| Formula | Space group | Case | Method | Remark | Density of states within about 0.4 eV of the Fermi energy [states/eV per atom] |
|---|---|---|---|---|---|
| Ca₃YAl₈ | P3m1, #156 | silicon incorporated on the aluminum sublattice (site 3 of 4), 1 in 24 | GGA-PBEsol | - | 0.521 |
| VWB₄ | Pmmm, #47 | - | HSE06 | - | 0.342 |
| Ti₃Te₅ | P-1, #2 | sulfur incorporated on the tellurium sublattice (site 4 of 5), 1 in 20 | HSE06 | doubtful: this method may have relaxed the cell to another structure than the given one | 0.387 |
| La₂PdCu₃Ge₄ | P-4m2, #115 | neutral copper monovacancy (5-fold site), 30-atom cell | GGA-PBEsol | - | 0.466 |
| L21 TiPd₂Sn | - | - | GGA-PBEsol | - | 0.682 |
| Sc3SnCN | P-3m1 | - | LDA | - | 0.352 |
| A15 Cr₃Ge | - | - | WC | - | 0.762 |
| Ti₂GaN | P6₃/mmc, #194 | - | LDA | - | 0.437 |